| formula | symmetry | method | colour CIELAB (L*) | colour CIELAB (a*) | colour CIELAB (b*) | colour CIELAB (C*) |
|---|---|---|---|---|---|---|
| Ru₂V₃W | Cmmm, orthorhombic | r2SCAN | 83 | -1 | -1 | 1 |
| Bi₂Mg₈Pt | C2/m, monoclinic | r2SCAN | 80 | -2 | -4 | 5 |